DFT results

orthorhombic ZrCaO3, uniaxial strain ε = +1.6% along [010] by PBEsol -> onset of the high-absorption region (α ≥ 10/μm) 4.377 eV, reflectivity at 589 nm 15.05 %, n(589 nm) 2.268, 589 nm extinction coefficient 0.000, n(193 nm) 2.033, 193 nm extinction coefficient 1.503; vs experimental value: unstrained ZrCaO3 (orthorhombic perovskite, Pnma): refractive index = 2.06 (at 589 nm, greatest principal value)
CdO (R3m) by r2SCAN -> onset of the high-absorption region (α ≥ 10/μm) 1.763 eV, reflectivity at 589 nm 13.54 %, n(589 nm) 1.976, 589 nm extinction coefficient 0.534, n(193 nm) 1.683, 193 nm extinction coefficient 0.590; vs experimental value: CdO (phase not stated): refractive index = 2.49 (lithium light)
InLuSr2Te4 (P2/m) by HSE12s -> onset of the high-absorption region (α ≥ 10/μm) 2.267 eV, reflectivity at 589 nm 30.02 %, n(589 nm) 3.383, 589 nm extinction coefficient 0.357, n(193 nm) 1.219, 193 nm extinction coefficient 2.241
anticotunnite Li2O by PBEsol -> onset of the high-absorption region (α ≥ 10/μm) 6.161 eV, reflectivity at 589 nm 8.061 %, n(589 nm) 1.793, 589 nm extinction coefficient 0.000, n(193 nm) 2.393, 193 nm extinction coefficient 0.186; vs experimental value: Li2O (cubic, Fm-3m): refractive index = 1.644 (at 589 nm, 298 K)
HgMgGe2P4 (I-4), +2.4% strain along [001], no Poisson relaxation by PBEsol -> onset of the high-absorption region (α ≥ 10/μm) 1.701 eV, reflectivity at 589 nm 44.76 %, n(589 nm) 4.190, 589 nm extinction coefficient 1.846, n(193 nm) 1.415, 193 nm extinction coefficient 2.424
MgGa2HfO6 (R3) by PBEsol -> onset of the high-absorption region (α ≥ 10/μm) 4.536 eV, reflectivity at 589 nm 13.24 %, n(589 nm) 2.144, 589 nm extinction coefficient 0.000, n(193 nm) 2.547, 193 nm extinction coefficient 1.029
TlCs2Cl5 (I4mm) by PBEsol -> onset of the high-absorption region (α ≥ 10/μm) 2.908 eV, reflectivity at 589 nm 11.08 %, n(589 nm) 1.998, 589 nm extinction coefficient 0.000, n(193 nm) 2.184, 193 nm extinction coefficient 0.250
GeSe2 (P41212), under +4.5% shear between [100] and [001] by TASK -> onset of the high-absorption region (α ≥ 10/μm) 2.574 eV, reflectivity at 589 nm 23.36 %, n(589 nm) 2.871, 589 nm extinction coefficient 0.000, n(193 nm) 1.860, 193 nm extinction coefficient 1.543; vs experimental value: unstrained GeSe2 (phase not stated): refractive index = 3.32 (at 589 nm, greatest principal value)
KCN (Cc), at 0.5 GPa by PBEsol -> onset of the high-absorption region (α ≥ 10/μm) 6.021 eV, reflectivity at 589 nm 5.219 %, n(589 nm) 1.592, 589 nm extinction coefficient 0.000, n(193 nm) 2.018, 193 nm extinction coefficient 0.318; vs experimental value: KCN (cubic, Fm-3m) at ambient pressure: refractive index = 1.41 (at 589 nm)
β-GaAgO2, ε_biax = -1% in the (100) plane by r2SCAN -> onset of the high-absorption region (α ≥ 10/μm) 3.313 eV, reflectivity at 589 nm 12.98 %, n(589 nm) 2.090, 589 nm extinction coefficient 0.243, n(193 nm) 1.975, 193 nm extinction coefficient 0.688
ZnSnMg2O4 (P2/m), pressure: 16 GPa by PBEsol -> onset of the high-absorption region (α ≥ 10/μm) 1.341 eV, reflectivity at 589 nm 22.17 %, n(589 nm) 2.333, 589 nm extinction coefficient 0.939, n(193 nm) 2.061, 193 nm extinction coefficient 1.070
MgTe (Fm-3m), uniaxial strain ε = +0.5% along [001] by mBEEF -> onset of the high-absorption region (α ≥ 10/μm) 2.972 eV, reflectivity at 589 nm 25.96 %, n(589 nm) 3.078, 589 nm extinction coefficient 0.000, n(193 nm) 1.731, 193 nm extinction coefficient 2.773
Hg2Zn2SSe3 (P-421m) by PBEsol -> onset of the high-absorption region (α ≥ 10/μm) 1.552 eV, reflectivity at 589 nm 29.80 %, 589 nm extinction coefficient 0.881, n(193 nm) 1.980, 193 nm extinction coefficient 1.817
SnS3 (P21/m), at 1.5 GPa by GW (G₀W₀@HSE06) -> onset of the high-absorption region (α ≥ 10/μm) 1.440 eV, reflectivity at 589 nm 42.42 %, n(589 nm) 3.739, 589 nm extinction coefficient 1.875, n(193 nm) 1.875, 193 nm extinction coefficient 1.742
LuYN2 (P-3m1), pressure: 4 GPa by MS1 -> onset of the high-absorption region (α ≥ 10/μm) 1.130 eV, reflectivity at 589 nm 26.41 %, n(589 nm) 2.838, n(193 nm) 2.447, 193 nm extinction coefficient 1.071
InGa4AlAs6 (Pmm2) by HSEsol -> onset of the high-absorption region (α ≥ 10/μm) 2.398 eV, reflectivity at 589 nm 33.80 %, n(589 nm) 3.750, 589 nm extinction coefficient 0.308, n(193 nm) 1.801, 193 nm extinction coefficient 2.781